{"formula": "t-Hf0.5Zr0.5O2:Gd (P42/nmc) with 18.8% Gd on the cation sublattice and 4.69% charge-compensating V_O on the O sublattice", "case": "zero stress, one Hf13Zr13Gd6O61 special quasirandom structure (SQS)", "xc": "r2SCAN+rVV10", "remark": "this method missed its lab check; the tetragonal cell is distorted, and is tetragonal only on average; nearer to cubic than to tetragonal", "mean strain-clamped static permittivity, electronic plus ionic": 30.1, "lowest principal static dielectric constant at constant strain": 26.6, "intermediate principal clamped static permittivity ε^S": 29.4, "ε_max^S (static, largest principal value)": 34.3}
{"formula": "t-Hf0.5Zr0.5O2:Al (P42/nmc) with 6.25% Al on the cation sublattice and 1.56% charge-compensating V_O on the O sublattice", "case": "on a (001) polar-phase template at -3% epitaxial strain, in its own energetically favored orientation, one Hf15Zr15Al2O63 quasirandom configuration", "xc": "r2SCAN", "remark": "the same calculation in r2SCAN+rVV10 missed its lab check; the tetragonal cell is distorted, and is tetragonal only on average", "mean strain-clamped static permittivity, electronic plus ionic": 27.9, "static relative permittivity perpendicular to the film (constant strain, fourfold axis normal to the film)": 18.2, "lowest principal static dielectric constant at constant strain": 18.2, "intermediate principal clamped static permittivity ε^S": 29.2, "ε_max^S (static, largest principal value)": 36.3}
{"formula": "Hf0.5Zr0.5O2 (monoclinic, P21/c)", "case": "on a (011) polar-phase template at -1% epitaxial strain, in its own energetically favored orientation, one Hf16Zr16O64 quasirandom configuration", "xc": "PBEsol", "remark": "not checked against measurements", "mean strain-clamped static permittivity, electronic plus ionic": 22.9, "static permittivity normal to the film (at fixed strain, with its long axis at about 45° to the film's normal, its twofold axis in the film's plane and the normal within its acute angle)": 19.8, "direction-averaged optical permittivity": 5.13, "lowest principal static dielectric constant at constant strain": 17.1, "intermediate principal clamped static permittivity ε^S": 23.7, "ε_max^S (static, largest principal value)": 27.8}
{"formula": "Gd+Nb co-substituted HfO2 with the tetragonal P42/nmc structure (cation-site fractions: 3.12% Gd, 3.12% Nb)", "case": "zero stress, one Hf30GdNbO64 special quasirandom structure (SQS)", "xc": "r2SCAN+rVV10", "remark": "this method missed its lab check", "mean strain-clamped static permittivity, electronic plus ionic": 72.3, "lowest principal static dielectric constant at constant strain": 17.8, "intermediate principal clamped static permittivity ε^S": 92.0, "ε_max^S (static, largest principal value)": 107.1}
{"formula": "O-deficient, Sr-doped monoclinic Hf0.5Zr0.5O2 (P21/c), 3.12% of cation sites holding Sr and 1.56% of O sites empty for charge neutrality", "case": "on a (111) polar-phase template at +3% epitaxial strain, in its own energetically favored orientation, one Zr16Hf15SrO63 quasirandom configuration", "xc": "LDA", "remark": "not checked against measurements", "mean strain-clamped static permittivity, electronic plus ionic": 19.7, "static relative permittivity perpendicular to the film plane, strain held fixed, long axis inclined about 55° and twofold axis about 55° to the normal, the normal within the obtuse monoclinic angle": 20.1, "direction-averaged optical permittivity": 5.22, "lowest principal static dielectric constant at constant strain": 16.3, "intermediate principal clamped static permittivity ε^S": 20.8, "ε_max^S (static, largest principal value)": 22.0}
{"formula": "polar orthorhombic Hf0.5Zr0.5O2 (space group Pca2_1) with 6.25% of the cations replaced by Gd and 6.25% by Ta", "case": "zero stress, one Hf14Zr14Gd2Ta2O64 special quasirandom structure (SQS)", "xc": "r2SCAN", "mean strain-clamped static permittivity, electronic plus ionic": 24.6, "long-axis (a) static dielectric constant, strain-clamped": 21.2, "static relative permittivity ε_r along the b axis at constant strain": 27.1, "ε_33^S (static, polar axis c)": 25.5}
{"formula": "monoclinic (P21/c) Hf0.5Zr0.5O2 with Ca on 6.25% of the cation sites and Nb on 12.5% of the cation sites", "case": "stress-free, one quasi-random Hf13Zr13Nb4Ca2O64 cell", "xc": "HSE06", "mean strain-clamped static permittivity, electronic plus ionic": 19.6, "lowest principal static dielectric constant at constant strain": 16.1, "intermediate principal clamped static permittivity ε^S": 20.4, "ε_max^S (static, largest principal value)": 22.3}
{"formula": "monoclinic (P21/c) ZrO2 with Mg on 3.12% of the cation sites and Nb on 6.25% of the cation sites", "case": "stress-free, one quasi-random Zr29Nb2MgO64 cell", "xc": "r2SCAN", "mean strain-clamped static permittivity, electronic plus ionic": 21.0, "lowest principal static dielectric constant at constant strain": 17.0, "intermediate principal clamped static permittivity ε^S": 22.1, "ε_max^S (static, largest principal value)": 23.9}
{"formula": "Lu+Ta co-substituted HfO2 with the tetragonal P42/nmc structure (cation-site fractions: 12.5% Lu, 12.5% Ta)", "case": "zero stress, one Hf24Lu4Ta4O64 special quasirandom structure (SQS)", "xc": "PBEsol", "remark": "the same calculation in r2SCAN+rVV10 missed its lab check; the tetragonal cell is distorted, and is tetragonal only on average", "mean strain-clamped static permittivity, electronic plus ionic": 43.1, "lowest principal static dielectric constant at constant strain": 23.9, "intermediate principal clamped static permittivity ε^S": 47.8, "ε_max^S (static, largest principal value)": 57.4}
{"formula": "polar orthorhombic (Pca21) ZrO2 with In on 6.25% of the cation sites and compensating vacancies on 1.56% of the O sites", "case": "stress-free, one quasi-random Zr30In2O63 cell", "xc": "PBEsol", "mean strain-clamped static permittivity, electronic plus ionic": 26.0, "long-axis (a) static dielectric constant, strain-clamped": 22.1, "static relative permittivity ε_r along the b axis at constant strain": 27.8, "ε_33^S (static, polar axis c)": 28.1}
{"formula": "(001)-oriented TiO2/HfO2 superlattice in the rutile structure", "case": "1 and 1 cation planes in turn, stress-free, space group Cmm2, the ideal rutile cell's axes a ≤ b, single domain at 0 K and fixed strain", "xc": "PBEsol", "remark": "the same calculation in r2SCAN+rVV10 missed its lab check; the cell is polar, so this may be a frozen ferroelectric's response; its symmetry isn't settled; undoped rutile TiO2 comes out much too soft", "mean static dielectric constant ε_0": 34.8, "out-of-plane static dielectric constant": 28.7, "zero-frequency relative permittivity along a": 37.9, "static dielectric tensor component ε_bb": 37.9, "static relative permittivity along the c axis": 28.7}
{"formula": "superlattice of alternating (111) layers of perovskite SrTiO3 and SrSnO3", "case": "alternating slabs of 1 and 1 cation planes, no applied stress, P21/c, pseudocubic basis (a ≤ b ≤ c), constant-strain value for one domain at 0 K", "xc": "PBEsol", "remark": "the same calculation in r2SCAN+rVV10 missed its lab check; omits the quantum motion that keeps real SrTiO3 non-polar", "mean static dielectric constant ε_0": 31.4, "out-of-plane static dielectric constant": 29.6, "zero-frequency relative permittivity along a": 31.2, "static dielectric tensor component ε_bb": 31.5, "static relative permittivity along the c axis": 31.5}
{"formula": "In-doped polar orthorhombic ZrO2 (Pca2₁) with In on 6.25% of cation sites and charge-compensating vacancies on 1.56% of O sites", "case": "(111) growth plane, 0% biaxial strain, disorder represented by a single quasi-random Zr30In2O63 supercell", "xc": "LDA", "remark": "not checked against measurements", "mean strain-clamped static permittivity, electronic plus ionic": 24.3, "out-of-plane static dielectric constant at fixed strain": 24.1, "direction-averaged optical permittivity": 5.44, "long-axis (a) static dielectric constant, strain-clamped": 20.8, "static relative permittivity ε_r along the b axis at constant strain": 25.7, "ε_33^S (static, polar axis c)": 26.3}
{"formula": "In-doped polar orthorhombic HfO2 (Pca2₁) with In on 6.25% of cation sites and charge-compensating vacancies on 1.56% of O sites", "case": "(111) growth plane, -2% biaxial strain, disorder represented by a single quasi-random Hf30In2O63 supercell", "xc": "PBEsol", "remark": "not checked against measurements", "mean strain-clamped static permittivity, electronic plus ionic": 21.1, "out-of-plane static dielectric constant at fixed strain": 22.6, "direction-averaged optical permittivity": 5.11, "long-axis (a) static dielectric constant, strain-clamped": 18.7, "static relative permittivity ε_r along the b axis at constant strain": 22.5, "ε_33^S (static, polar axis c)": 22.1}
{"formula": "O-deficient, Mg-doped monoclinic Hf0.5Zr0.5O2 (P21/c), 6.25% of cation sites holding Mg and 3.12% of O sites empty for charge neutrality", "case": "on a (111) polar-phase template at 0% epitaxial strain, in its own energetically favored orientation, one Hf15Zr15Mg2O62 quasirandom configuration", "xc": "r2SCAN+rVV10", "remark": "not checked against measurements; the monoclinic phase is strongly distorted", "mean strain-clamped static permittivity, electronic plus ionic": 28.6, "clamped out-of-plane static permittivity, long axis ≈55° and twofold axis ≈55° from the film normal, normal within its acute angle": 24.9, "direction-averaged optical permittivity": 4.62, "lowest principal static dielectric constant at constant strain": 17.8, "intermediate principal clamped static permittivity ε^S": 26.0, "ε_max^S (static, largest principal value)": 42.1}
{"formula": "Ga+Ta co-substituted ZrO2 with the tetragonal P42/nmc structure (cation-site fractions: 12.5% Ga, 12.5% Ta)", "case": "zero stress, one Zr24Ga4Ta4O64 special quasirandom structure (SQS)", "xc": "LDA", "remark": "the same calculation in r2SCAN+rVV10 missed its lab check; the tetragonal cell is distorted, and is tetragonal only on average", "mean strain-clamped static permittivity, electronic plus ionic": 36.8, "lowest principal static dielectric constant at constant strain": 19.1, "intermediate principal clamped static permittivity ε^S": 42.6, "ε_max^S (static, largest principal value)": 48.7}
{"formula": "ZrO2 in the tetragonal P42/nmc phase with 18.8% titanium substitution on the cation sublattice", "case": "zero stress, one Zr26Ti6O64 special quasirandom structure (SQS)", "xc": "r2SCAN", "remark": "the same calculation in r2SCAN+rVV10 missed its lab check; the tetragonal cell is distorted, and is tetragonal only on average", "mean strain-clamped static permittivity, electronic plus ionic": 40.4, "lowest principal static dielectric constant at constant strain": 19.8, "intermediate principal clamped static permittivity ε^S": 44.1, "ε_max^S (static, largest principal value)": 57.4}
{"formula": "Sr-doped polar orthorhombic HfO2 (Pca2₁) with Sr on 3.12% of cation sites and charge-compensating vacancies on 1.56% of O sites", "case": "(001) growth plane, -3% biaxial strain, disorder represented by a single quasi-random Hf31SrO63 supercell", "xc": "r2SCAN", "remark": "not checked against measurements", "mean strain-clamped static permittivity, electronic plus ionic": 19.6, "out-of-plane static dielectric constant at fixed strain": 21.6, "direction-averaged optical permittivity": 4.69, "long-axis (a) static dielectric constant, strain-clamped": 17.5, "static relative permittivity ε_r along the b axis at constant strain": 19.9, "ε_33^S (static, polar axis c)": 21.6}
{"formula": "La-doped polar orthorhombic Hf0.5Zr0.5O2 (Pca2₁) with La on 12.5% of cation sites and charge-compensating vacancies on 3.12% of O sites", "case": "(111) growth plane, 0% biaxial strain, disorder represented by a single quasi-random Hf14Zr14La4O62 supercell", "xc": "r2SCAN+rVV10", "remark": "not checked against measurements", "mean strain-clamped static permittivity, electronic plus ionic": 27.8, "out-of-plane static dielectric constant at fixed strain": 26.5, "direction-averaged optical permittivity": 4.80, "long-axis (a) static dielectric constant, strain-clamped": 24.5, "static relative permittivity ε_r along the b axis at constant strain": 26.1, "ε_33^S (static, polar axis c)": 32.8}
{"formula": "perovskite (SrTiO3)_4 cell with Ti occupying 1 of the Sr positions and 1 more left vacant", "case": "lowest-energy configuration found, zero stress, space group P1, pseudocubic axes a ≤ b ≤ c, single-domain response at 0 K and constant strain", "xc": "r2SCAN+rVV10 with PBEsol's Born charges and ε∞", "remark": "this method missed its lab check; omits the quantum motion that keeps real SrTiO3 non-polar", "mean static dielectric constant ε_0": 24.4, "zero-frequency relative permittivity along a": 26.0, "static dielectric tensor component ε_bb": 31.3, "static relative permittivity along the c axis": 15.8}
{"formula": "CaTiO3 (perovskite, 8 f.u. cell, 3 Zr in place of Ti)", "case": "single stress-free SQS, space group P1, pseudocubic axes a ≤ b ≤ c, single-domain response at 0 K and constant strain", "xc": "PBEsol", "remark": "the same calculation in r2SCAN+rVV10 missed its lab check; the cell is polar, so this may be a frozen ferroelectric's response; r2SCAN+rVV10 overestimates undoped CaTiO3's permittivity", "mean static dielectric constant ε_0": 67.9, "zero-frequency relative permittivity along a": 82.1, "static dielectric tensor component ε_bb": 72.2, "static relative permittivity along the c axis": 49.3}
{"formula": "Yb-doped polar orthorhombic ZrO2 (Pca2₁) with Yb on 12.5% of cation sites and charge-compensating vacancies on 3.12% of O sites", "case": "zero stress, one Zr28Yb4O62 special quasirandom structure (SQS)", "xc": "r2SCAN+rVV10", "remark": "linear only in small fields", "mean strain-clamped static permittivity, electronic plus ionic": 30.7, "long-axis (a) static dielectric constant, strain-clamped": 23.2, "static relative permittivity ε_r along the b axis at constant strain": 26.8, "ε_33^S (static, polar axis c)": 42.0}
{"formula": "P21/c monoclinic phase of HfO2 with Al dopants on 6.25% of cation sites and Nb co-dopants on 6.25%", "case": "on a (001) polar-phase template at -2% epitaxial strain, in its own energetically favored orientation, one Hf28Al2Nb2O64 quasirandom configuration", "xc": "r2SCAN", "remark": "not checked against measurements", "mean strain-clamped static permittivity, electronic plus ionic": 18.1, "static permittivity normal to the film at fixed strain, with its long axis along the film's normal and its twofold axis in the film's plane": 15.5, "direction-averaged optical permittivity": 4.64, "lowest principal static dielectric constant at constant strain": 15.0, "intermediate principal clamped static permittivity ε^S": 19.5, "ε_max^S (static, largest principal value)": 19.8}
{"formula": "P42/nmc ZrO2 containing 3.12 cation% Y, 3.12 cation% Ga and compensating vacancies on 1.56% of O sites", "case": "zero stress, one Zr30YGaO63 special quasirandom structure (SQS)", "xc": "PBEsol", "remark": "the same calculation in r2SCAN+rVV10 missed its lab check", "mean strain-clamped static permittivity, electronic plus ionic": 43.1, "lowest principal static dielectric constant at constant strain": 21.3, "intermediate principal clamped static permittivity ε^S": 52.3, "ε_max^S (static, largest principal value)": 55.7}
{"formula": "t-Hf0.5Zr0.5O2:Zn (P42/nmc) with 6.25% Zn on the cation sublattice and 3.12% charge-compensating V_O on the O sublattice", "case": "zero stress, one Hf15Zr15Zn2O62 special quasirandom structure (SQS)", "xc": "HSE06", "remark": "the same calculation in r2SCAN+rVV10 missed its lab check", "mean strain-clamped static permittivity, electronic plus ionic": 43.1, "lowest principal static dielectric constant at constant strain": 19.9, "intermediate principal clamped static permittivity ε^S": 40.4, "ε_max^S (static, largest principal value)": 68.9}
{"formula": "tetragonal (P42/nmc) ZrO2 with Gd on 6.25% of the cation sites, Ge on 3.12% of the cation sites and compensating vacancies on 1.56% of the O sites", "case": "stress-free, one quasi-random Zr29Gd2GeO63 cell", "xc": "r2SCAN", "remark": "the same calculation in r2SCAN+rVV10 missed its lab check", "mean strain-clamped static permittivity, electronic plus ionic": 37.4, "lowest principal static dielectric constant at constant strain": 21.4, "intermediate principal clamped static permittivity ε^S": 43.5, "ε_max^S (static, largest principal value)": 47.3}
{"formula": "polar orthorhombic HfO2 (space group Pca2_1) with 3.12% of the cations replaced by Lu and 3.12% by Nb", "case": "zero stress, one Hf30LuNbO64 special quasirandom structure (SQS)", "xc": "r2SCAN", "mean strain-clamped static permittivity, electronic plus ionic": 22.2, "long-axis (a) static dielectric constant, strain-clamped": 19.7, "static relative permittivity ε_r along the b axis at constant strain": 24.2, "ε_33^S (static, polar axis c)": 22.6}
{"formula": "HfO2 in the tetragonal P42/nmc phase with 25% germanium substitution on the cation sublattice", "case": "zero stress, one Hf24Ge8O64 special quasirandom structure (SQS)", "xc": "LDA", "remark": "the same calculation in r2SCAN+rVV10 missed its lab check; the tetragonal cell is distorted, and is tetragonal only on average; the cell is held, and may deform if free", "mean strain-clamped static permittivity, electronic plus ionic": 38.3, "lowest principal static dielectric constant at constant strain": 19.5, "intermediate principal clamped static permittivity ε^S": 30.9, "ε_max^S (static, largest principal value)": 64.4}
{"formula": "monoclinic (P21/c) HfO2 with Ti on 12.5% of the cation sites", "case": "clamped to the polar phase's (001) plane at +2% biaxial strain, in its own lowest orientation, one quasi-random Hf28Ti4O64 cell", "xc": "r2SCAN+rVV10", "remark": "not checked against measurements", "mean strain-clamped static permittivity, electronic plus ionic": 19.6, "out-of-plane static dielectric constant at constant strain, long and twofold axes lying in the film plane": 22.9, "direction-averaged optical permittivity": 4.81, "lowest principal static dielectric constant at constant strain": 15.6, "intermediate principal clamped static permittivity ε^S": 20.1, "ε_max^S (static, largest principal value)": 23.1}
{"formula": "Hf0.5Zr0.5O2 in the polar orthorhombic Pca2_1 structure with Ga replacing 6.25% and Sc replacing 6.25% of the cations, charge-balanced by vacancies on 3.12% of the O sites", "case": "zero stress, one Hf14Zr14Ga2Sc2O62 special quasirandom structure (SQS)", "xc": "LDA", "remark": "a more distorted form of the stress-free polar phase is lower", "mean strain-clamped static permittivity, electronic plus ionic": 25.2, "long-axis (a) static dielectric constant, strain-clamped": 20.5, "static relative permittivity ε_r along the b axis at constant strain": 24.4, "ε_33^S (static, polar axis c)": 30.8}
{"formula": "CaTiO3 crystallized in a perovskite lattice", "case": "(110) film at +2% biaxial strain, space group Pna21, pseudocubic axes a ≤ b, single domain at 0 K and fixed strain", "xc": "PBEsol", "remark": "the same calculation in r2SCAN+rVV10 missed its lab check; the cell is polar, so this may be a frozen ferroelectric's response; r2SCAN+rVV10 overestimates undoped CaTiO3's permittivity", "mean static dielectric constant ε_0": 172, "zero-frequency dielectric constant for E ⊥ film plane": 226, "zero-frequency relative permittivity along a": 225, "static dielectric tensor component ε_bb": 225, "static relative permittivity along the c axis": 66.8}
{"formula": "Lu-doped polar orthorhombic ZrO2 (Pca2₁) with Lu on 6.25% of cation sites and charge-compensating vacancies on 1.56% of O sites", "case": "(001) growth plane, -2% biaxial strain, disorder represented by a single quasi-random Zr30Lu2O63 supercell", "xc": "PBEsol", "remark": "not checked against measurements", "mean strain-clamped static permittivity, electronic plus ionic": 24.7, "out-of-plane static dielectric constant at fixed strain": 27.8, "direction-averaged optical permittivity": 5.44, "long-axis (a) static dielectric constant, strain-clamped": 20.8, "static relative permittivity ε_r along the b axis at constant strain": 25.4, "ε_33^S (static, polar axis c)": 27.8}